Sc2LuAlO6 (No. 146) was studied in PBE, where its V/N equals 11.6 Å³ per atom.